Simulation summary

trigonal Au-Cu-Sn compound AuCuSn2 [No. 164] | SevenNet-0 (machine-learned potential) (remark: without LO-TO splitting) | highest zone-center phonon 168 cm-1
orthorhombic iridium silver silicide IrAgSi2 [No. 31] | PET-OMAD-S (machine-learned potential) (remark: without LO-TO splitting) | highest zone-center phonon 391 cm-1
AlVC2 [P63mc] | PET-OMat-S (machine-learned potential) (remark: without LO-TO splitting) | highest zone-center phonon 859 cm-1
hexagonal ordered In0.5Ga0.5Se [No. 186] | SevenNet-l3i5+D3(BJ) (machine-learned potential) (remark: without LO-TO splitting) | highest zone-center phonon 258 cm-1
orthorhombic ordered PtGe0.5Si0.5 [No. 26] | PET-MAD-S 1.6 (machine-learned potential) (remark: without LO-TO splitting) | highest zone-center phonon 360 cm-1
tetragonal tungsten titanium oxide WTiO4 [No. 119] | DFT-PBE (remark: without LO-TO splitting) | highest zone-center phonon 621 cm-1
trigonal Fe-Co-Ni compound FeCoNi [No. 156] | DFT-PBEsol (remark: without LO-TO splitting) | highest zone-center phonon 285 cm-1
BiSb3Se2Te4 [Cm] | DFT-PBE (remark: without LO-TO splitting) | highest zone-center phonon 174 cm-1